Calculated properties

At the HSE06 ΔSCF on r2SCAN geometries level, the nearest metal to an H on metal at an O vacancy holding one H (charge -1; with two electrons trapped on metals) in amorphous Ga-Zn oxide (Ga:Zn = 5:1) (remark: not checked against measurements; a learned potential made the glass; most sites are probably less stable than at charge +1) shows a scatter (1σ) of the core-level Ga 2p binding-energy shift (over 4 sites where that is Ga) of 0.24 eV.
At the r2SCAN ΔSCF level, the metal atom (of those within 4 Å) whose 1s level changes most at interstitial H (charge +1) in amorphous InGaZnO4 of low density (5.24 g/cm³) (remark: not checked against measurements; a learned potential made the glass; some sites aren't minima in HSE06) shows a scatter (1σ) of the core-level Ga 2p binding-energy shift (over 11 sites where that is Ga) of 0.23 eV.
At the HSE06 ΔSCF on r2SCAN geometries level, the nearest metal to an H on metal at an O vacancy holding one H (charge -1; with two electrons trapped on metals) in amorphous In-Ga-Zn oxide (In:Ga:Zn = 1:3:6) (remark: not checked against measurements; a learned potential made the glass; some sites may ionize in a larger cell; most sites are probably less stable than at charge +1) shows a scatter (1σ) of the core-level Ga 2p binding-energy shift (over 6 sites where that is Ga) of 0.29 eV.
According to LAK ΔSCF on r2SCAN geometries, a metal with a share of the trapped electrons at interstitial H (charge -1; with two electrons trapped on metals) in amorphous oxide with a metal composition of In:Ga:Zn = 1:2:1 (remark: not checked against measurements; a learned potential made the glass; some sites may ionize in a larger cell; most sites include a lasting rearrangement of the glass; most sites are probably less stable than at charge +1) has a scatter (1σ) of the core-level Ga 2p binding-energy shift (over 8 sites where that is Ga) of 0.33 eV and a scatter (1σ) of the core-level In 3d binding-energy shift (over 14 sites where that is In) of 0.31 eV.